Computed values

Formula  Space group  System  Theory  Remark  Result  expt.
ScZrRhCu  F-43m  +2.25% biaxial strain parallel to (001), zero out-of-plane strain  DFT-HSE06  -  calculated E_gap 0.00 eV  -
MgHgTe₂  P-4m2  -  B3LYP+SOC  -  lowest Γ-point phonon frequency excluding acoustic modes (imaginary reported as negative) 36.61 1/cm  -
In₂GaAlSb₄  Pm  -  DFT-r2SCAN  without LO-TO splitting  highest-frequency Γ mode without LO–TO splitting 308 1/cm  -
BeCdSeTe  Pmm2  under biaxial strain of +1.5% in the (100) plane  PET-MAD-S 1.6 (machine-learned potential)  -  lowest Γ-point phonon frequency excluding acoustic modes (imaginary reported as negative) 64.70 1/cm  -
Hf₂Sn₃S₄Se₆  P3m1  -  optB86b-vdW  -  cell volume per atom 24.5 A^3/atom  -
GaAl4As4P  I-4m2  -  DFT-PBEsol  -  polycrystalline transverse sound velocity 3.309 km/s; θD from the mean sound velocity 389.0 K  -
ZnSnSb2  I-42d  -  DFT-HSE06  -  calculated direct band gap 0.499 eV  band gap = 0.4 eV (chalcopyrite)
Pd₂GeSi  P4mm  -  DFT (LDA)  -  cell volume per atom 14.5 A^3/atom  -
CdGa₄Sb₄Te  R3m  -  r2SCAN+D3(BJ)-ATM  -  E_form -0.25 eV per atom  -
HfSn₂O₆  Cm  -  HSE06+BSE  -  RI at 589 nm (incl. excitons) 2.013  -
Ir₅InAl₄  P4/mmm  -  DFT-HSE06  -  calculated E_gap 0.00 eV  -
NbCo2Al3  P4/mmm  -  AM05  -  DOS near EF (about ±0.4 eV) 0.536 states/eV per atom  -
Cr₈AlIn  P-1  -  DFT-PBEsol  not the ground state; doubtful: it relaxed to a cell whose proportions differ from the given one's by over 8%  E_form 0.12 eV per atom  -
Mg₃Y₂Lu  P4/mmm  -  rMS-RPBEl  -  E_form -0.09 eV per atom  -
HgZnSSe  R3m  -  optPBE-vdW  -  lowest Γ-point phonon frequency excluding acoustic modes (imaginary reported as negative) 18.04 1/cm  -
K₂CdSnS₃Se  Cm  -  optB86b-vdW  doubtful: it includes the strain energy of another functional's geometry  E_form -0.89 eV per atom  -
Ti2PdN  R3m  -  DFT-HSE06  -  E_form -1.24 eV per atom  -
ScZrGe₂As₂  P4mm  -  HSE12s  -  cell volume per atom 18.9 A^3/atom  -
gallium selenide (GaSe)  C2/m  -  rVV10  -  lowest Γ-point phonon frequency excluding acoustic modes (imaginary reported as negative) 50.37 1/cm  -
CuInPbTe3Se  P1  -  DFT-HSE06  -  E_form -0.27 eV per atom  -
SrAgGaGe2  I-4m2  -  OFR2  -  cell volume per atom 21.2 A^3/atom  -
ScGaAl₂N₄  Pmm2  +2% biaxial strain parallel to (001), zero out-of-plane strain  DFT-r2SCAN  -  mean nearest-neighbour (NN) spacing 1.959 Å; min. Al–1NN distance 1.935 Å; maximum first-shell Al–neighbour separation r_max 1.943 Å  -
WReS₃Te  P3m1  -  rVV10  -  lowest Γ-point phonon frequency excluding acoustic modes (imaginary reported as negative) 19.39 1/cm  -
tribarium diantimonide (Ba₃Sb₂)  P-3m1  -  DFT-PBEsol  -  modulus of rigidity (Hill average) 13.34 GPa; modulus of elasticity (Hill average) 34.64 GPa; elastic stiffness coefficient c11 49.56 GPa; elastic stiffness coefficient c12 25.80 GPa; elastic stiffness coefficient c13 17.13 GPa; elastic stiffness coefficient c33 41.96 GPa  -